r2SCAN predicts that MgGd in P4/mmm, No. 123 has a calculated E_gap of 0.00 eV. r2SCAN gives FeGe2S5 in C2221, No. 20 a density ρ of 3.35 g/cc, an energy above the convex hull of competing phases of 16 meV atom⁻¹ and a cohesion energy of 3.82 eV atom⁻¹.